| compound | space group | system | method | mean atomic volume [Å³/atom] |
|---|---|---|---|---|
| Sr2Y2AgAuSe6 | Amm2, no. 38 | - | PET-OMAD-S (machine-learned potential) | 24.5 |
| TaAu2 | P6/mmm | - | DFT (PBEsol) | 16.8 |
| Nb4RuAlC2 | P-6m2, no. 187 | - | HSE12s | 13.9 |
| Te4As3PI4 | P3m1, no. 156 | uniaxial [1-100] strain of +1.6% | r2SCAN+D3(BJ) | 31.6 |
| CsAgCdTe2 | I-4m2 | - | mBEEF | 35.4 |
| ZrTi2O | Cmmm, no. 65 | - | r2SCAN+rVV10+SOC | 14.7 |
| Mg2Y6Ga3Si | I4mm | -1.6% biaxial strain in the (001) plane | DFT (PBEsol) | 22.9 |
| GeCO2Cl | C2/m, no. 12 | - | DFT (r2SCAN) | 18.1 |